Within DFT-LDA, a sheet of Ge4Se3Te (P21/m) (1 layer) (remark: doubtful: it relaxed to a cell whose proportions differ from the given one's by over 8%) is found to have a cleavage energy E$_{cl}$ of 0.40 J m-2.

Within DFT-LDA, a neutral Al vacancy (V$_{\mathrm{Al}}$) (next to 8 Ru) in tetragonal Ru$_4$Al$_3$B$_2$ (P4/mmm) (36-site supercell, all Δμ = 0 relative to the elemental phases) (remark: doubtful: it includes the strain energy of another functional's geometry) is found to have a ΔE$_f$ of 3.84 eV.

A neutral La vacancy (V$_{\mathrm{La}}$) in trigonal La$_3$Rh$_2$AgIn$_3$ (P31m) (periodic cell with 27 atoms) was studied in HSEsol, where its DOS within ~0.4 eV of E$_F$ equals 0.521 states/eV per atom.

Within GGA-PBEsol, a Cr-for-Ti substitution (Cr$_{\mathrm{Ti}}$) (site 2 of 2) in γ-Ti$_3$O$_5$ (C2/c) (1/12 substitution) is found to have a DOS within ~0.4 eV of E$_F$ of 0.640 states/eV per atom, a spin polarisation near the Fermi level of -1.91 %, a total magnetization of the cell of 2.461 μB and a largest atomic spin magnetic moment of 2.281 μB.

Within MS0, Ta2W2Se7Te (Pm) (remark: doubtful: it includes the strain energy of another functional's geometry) is found to have an E$_{form}$ of -0.56 eV/atom.

Within GGA-PBEsol, Nb2Ni (P4/nmm) is found to have a K$_0$ of 196 GPa.

Within GGA-PBEsol, a Sn-for-Ta substitution (Sn$_{\mathrm{Ta}}$) in orthorhombic TaPd$_2$ (Immm) (1/9 substitution) is found to have a substitutional energy of 0.45 eV.

A Bi-for-Si substitution (Bi$_{\mathrm{Si}}$) (site 2 of 2) in tetragonal TiRu$_5$Si$_4$ (P4/mmm) (1/16 substitution) was studied in r²SCAN+D3(BJ), where its DOS within ~0.4 eV of E$_F$ equals 0.262 states/eV per atom.

A neutral Mg vacancy (V$_{\mathrm{Mg}}$) (site 2 of 2) in monoclinic Mg$_2$PbSnS$_4$ (P2/m) (32-site supercell, all Δμ = 0 relative to the elemental phases) was studied in mBEEF (remark: doubtful: it includes the strain energy of another functional's geometry), where its ΔE$_f$ equals 2.79 eV.

Within optB88-vdW, tetragonal CaY$_2$Au$_3$(110) (P4/mmm) (d$_{slab}$ = 10.1 Å) (remark: doubtful: it includes the strain energy of another functional's geometry) is found to have a surface energy σ of 1.02 J m-2.

orthorhombic ZrSbSe(100) (Immm) (d$_{slab}$ = 9.4 Å) was studied in HSE (remark: doubtful: it includes the strain energy of another functional's geometry), where its surface energy σ equals 1.08 J m-2.

Within r²SCAN, a Si-for-As substitution (Si$_{\mathrm{As}}$) in orthorhombic HfRhAs (Pnma) (1/8 substitution) is found to have a unit cell dimension a of 6.561 angstrom, a b-axis length of 3.895 angstrom, a unit-cell parameter c of 7.566 angstrom, a mean dopant–neighbour distance over the 9 closest atoms of 2.613 angstrom and a relative change in volume per atom of -0.393 %.